{"compound": "VO2", "space_group": "I4/m", "method": "HSE06", "remark": "doubtful: it includes the strain energy of another functional's geometry", "formation energy per atom [eV/atom]": -2.50, "lab value": "V2O4 (P21/c): formation enthalpy -1427.2 kJ/mol (single crystal, 298.15 K, combustion calorimetry)"}
{"compound": "Rh3Nb2Mg", "space_group": "P4/mmm", "method": "vdW-DF3-opt2", "remark": "doubtful: it includes the strain energy of another functional's geometry", "formation energy per atom [eV/atom]": -0.47}
{"compound": "Fr3As", "space_group": "P63/mmc", "method": "r2SCAN+D3(BJ)+SOC", "remark": "doubtful: it includes the strain energy of another functional's geometry", "formation energy per atom [eV/atom]": -0.36}
{"compound": "Al3Cu3Pt4", "space_group": "P3m1", "method": "PBEsol", "formation energy per atom [eV/atom]": -0.50}
{"compound": "Si11Ge", "space_group": "C2", "method": "PET-OMAD-S (machine-learned potential)", "formation energy per atom [eV/atom]": 0.14}
{"compound": "Co4LaB4", "space_group": "P42/n", "method": "MS-PBEl", "remark": "doubtful: it includes the strain energy of another functional's geometry", "formation energy per atom [eV/atom]": -0.38}
{"compound": "Sr2Ba2Se3Te", "space_group": "I4/mmm", "method": "LDA", "remark": "doubtful: it includes the strain energy of another functional's geometry", "formation energy per atom [eV/atom]": -1.94}
{"compound": "InZnAsTe", "space_group": "R3m", "method": "optB86b-vdW", "remark": "doubtful: it includes the strain energy of another functional's geometry", "formation energy per atom [eV/atom]": -0.29}
{"compound": "NiYGe2", "space_group": "Cmcm", "method": "PBEsol", "formation energy per atom [eV/atom]": -0.78}
{"compound": "In3S4", "space_group": "Cmmm", "method": "r2SCAN-L", "remark": "doubtful: it includes the strain energy of another functional's geometry", "formation energy per atom [eV/atom]": -0.70}
{"compound": "AmP", "space_group": "Fm-3m", "method": "PBEsol", "formation energy per atom [eV/atom]": -1.29}
{"compound": "In2KF7", "space_group": "Cmmm", "method": "vdW-DF2", "remark": "doubtful: it includes the strain energy of another functional's geometry", "formation energy per atom [eV/atom]": -2.76}